DFT results

r2SCAN+rVV10 predicts that Li2CePaTe4 [P2/m] has a nearest-neighbour Li–Te distance of 3.02 Å, a nearest-neighbour Pa–Te distance of 3.13 Å and a nearest-neighbour Ce–Te distance of 3.18 Å.
r2SCAN+U predicts that Na4Cu3FeO8 [R-3m] has a nearest-neighbour Cu–O distance of 2.02 Å, a nearest-neighbour Fe–O distance of 2.04 Å and a nearest-neighbour Na–O distance of 2.32 Å.
r²SCAN gives BaPd2GaAl [P4/nmm] a nearest-neighbour Pd–Ga distance of 2.54 Å, a nearest-neighbour Pd–Al distance of 2.58 Å and a nearest-neighbour Ba–Ga distance of 3.44 Å.
r2SCAN+rVV10 gives (H3O)SO3F [Pnma] a nearest-neighbour H–O distance of 0.99 Å, a nearest-neighbour S–O distance of 1.44 Å and a nearest-neighbour S–F distance of 1.58 Å.
r²SCAN predicts that HfTiFe [Imma] has a nearest-neighbour Ti–Fe distance of 2.57 Å and a nearest-neighbour Hf–Fe distance of 2.89 Å.
r2SCAN+rVV10 predicts that KAu2PuBr8 [P-1] has a nearest-neighbour Au–Br distance of 2.43 Å, a nearest-neighbour Pu–Br distance of 2.71 Å and a nearest-neighbour K–Br distance of 3.18 Å.
r²SCAN predicts that Sc2P [P4/nmm] has a nearest-neighbour Sc–P distance of 2.68 Å and a shortest Sc–Sc bond length of 2.76 Å.
r2SCAN+rVV10 gives NpCl2F2 [P-1] a nearest-neighbour Np–F distance of 2.21 Å and a nearest-neighbour Np–Cl distance of 2.50 Å.
r²SCAN predicts that Ni3Co3S8 [R-3m] has a nearest-neighbour Ni–S distance of 2.16 Å and a nearest-neighbour Co–S distance of 2.24 Å.
r²SCAN gives La2Ir3Al5 [Ibam] a nearest-neighbour Ir–Al distance of 2.50 Å and a nearest-neighbour La–Al distance of 3.12 Å.
r²SCAN predicts that VMn2Pd9 [P4/mmm] has a shortest Pd–Pd bond length of 2.72 Å, a nearest-neighbour V–Pd distance of 2.72 Å and a nearest-neighbour Mn–Pd distance of 2.73 Å.
r²SCAN gives ZrCrB2 [Amm2] a shortest B–B bond length of 1.76 Å, a nearest-neighbour Cr–B distance of 2.14 Å and a nearest-neighbour Zr–B distance of 2.45 Å.
r²SCAN predicts that Y6MgIn3 [P21/m] has a nearest-neighbour Y–In distance of 3.09 Å, a nearest-neighbour Y–Mg distance of 3.17 Å and a shortest Y–Y bond length of 3.30 Å.
r²SCAN gives AuInO2 [R-3m] a nearest-neighbour Au–O distance of 2.05 Å and a nearest-neighbour In–O distance of 2.18 Å.
r²SCAN gives CaRh4B4 [P42/n] a shortest B–B bond length of 1.84 Å, a nearest-neighbour Rh–B distance of 2.11 Å and a nearest-neighbour Ca–B distance of 2.95 Å.
r2SCAN+rVV10 gives AgPbPuSe3 [P21/m] a nearest-neighbour Ag–Se distance of 2.67 Å, a nearest-neighbour Pu–Se distance of 2.89 Å and a nearest-neighbour Pb–Se distance of 3.11 Å.
r²SCAN gives Ti6CuAl [P-6m2] a shortest Ti–Ti bond length of 2.75 Å, a nearest-neighbour Ti–Al distance of 2.81 Å and a nearest-neighbour Ti–Cu distance of 2.81 Å.
r²SCAN predicts that Pd3Zn5 [Fmmm] has a nearest-neighbour Pd–Zn distance of 2.63 Å.
r2SCAN+rVV10 gives C12H6N2O9Re2 [P-1] a nearest-neighbour N–H distance of 1.01 Å, a nearest-neighbour C–H distance of 1.09 Å, a nearest-neighbour C–O distance of 1.14 Å, a nearest-neighbour C–N distance of 1.33 Å and a nearest-neighbour Re–C distance of 1.90 Å.
r²SCAN gives Ag2Ga4Al [R-3m] a nearest-neighbour Ga–Al distance of 2.71 Å, a shortest Ga–Ga bond length of 2.72 Å and a nearest-neighbour Ag–Ga distance of 2.77 Å.
r²SCAN gives Li3PbMnO6 [P1] a nearest-neighbour Mn–O distance of 1.74 Å, a nearest-neighbour Li–O distance of 1.91 Å and a nearest-neighbour Pb–O distance of 2.07 Å.
r²SCAN gives Hf2TiC3 [Pnma] a nearest-neighbour Ti–C distance of 2.20 Å and a nearest-neighbour Hf–C distance of 2.26 Å.
r²SCAN gives Ca2PdAl3 [R-3m] a nearest-neighbour Pd–Al distance of 2.77 Å and a nearest-neighbour Ca–Al distance of 3.24 Å.
r²SCAN predicts that KSnH3 [P21/m] has a nearest-neighbour Sn–H distance of 1.80 Å and a nearest-neighbour K–H distance of 2.85 Å.
r²SCAN gives eta-carbide-type Ti4Ir2O a nearest-neighbour Ti–O distance of 2.16 Å and a nearest-neighbour Ti–Ir distance of 2.57 Å.
r²SCAN predicts that HfIr2Si2 [P4/nmm] has a nearest-neighbour Ir–Si distance of 2.29 Å and a nearest-neighbour Hf–Si distance of 2.97 Å.
r²SCAN predicts that GdY3(PO4)4 [Cm] has a nearest-neighbour P–O distance of 1.54 Å, a nearest-neighbour Y–O distance of 2.31 Å and a nearest-neighbour Gd–O distance of 2.33 Å.
r²SCAN predicts that ZrVO4F [C2/m] has a nearest-neighbour V–O distance of 1.67 Å, a nearest-neighbour Zr–F distance of 2.08 Å and a nearest-neighbour Zr–O distance of 2.08 Å.
r2SCAN+U+rVV10 predicts that Cs2VBr4F2 [C2/m] has a nearest-neighbour V–F distance of 1.78 Å, a nearest-neighbour V–Br distance of 2.52 Å and a nearest-neighbour Cs–F distance of 3.15 Å.
r²SCAN gives Sn5As4S [I4/mmm] a nearest-neighbour Sn–As distance of 2.86 Å and a nearest-neighbour Sn–S distance of 2.87 Å.
r²SCAN predicts that Co2Zn [P-3m1] has a shortest Co–Co bond length of 2.42 Å and a shortest Zn–Zn bond length of 2.54 Å.
r²SCAN predicts that BaPt3AuGa [P-6m2] has a nearest-neighbour Pt–Ga distance of 2.62 Å, a nearest-neighbour Pt–Au distance of 2.69 Å and a nearest-neighbour Ba–Au distance of 3.34 Å.